Compound	System	Functional	Remark	Electron potential energy step due to the dopant, SiO2 side minus Si side [eV]
As_Si substitutional defect at the Si(111)-SiO2 interface, graded-interface model	areal density 0.65 × 10¹⁴ cm⁻²	r2SCAN meta-GGA	a nearly equal site gives another shift; includes band bending; an idealized interface; this method failed its lab check	-0.48
SiO2/Si(111):B_Si, interface site, abrupt model	areal density 1.95 × 10¹⁴ cm⁻²	HSE06 hybrid DFT	includes band bending; an idealized interface; this method failed its lab check	0.31
P in place of Si at the interface of SiO2 on Si(001), abrupt model	1.69×10¹⁴ per cm²	HSE06 hybrid DFT	includes band bending; an idealized interface; this method failed its lab check	-0.67
Cl interstitial at the abrupt Si(001)/SiO2 interface	areal density 1.69 × 10¹⁴ cm⁻²	r2SCAN meta-GGA	another sort of site lies lower; a nearly equal site gives another shift; includes band bending; an idealized interface; this method failed its lab check	0.71
In_Si substitutional defect at the Si(110)-SiO2 interface, graded-interface model	areal density 1.59 × 10¹⁴ cm⁻²	r2SCAN meta-GGA	includes band bending; an idealized interface; this method failed its lab check	0.19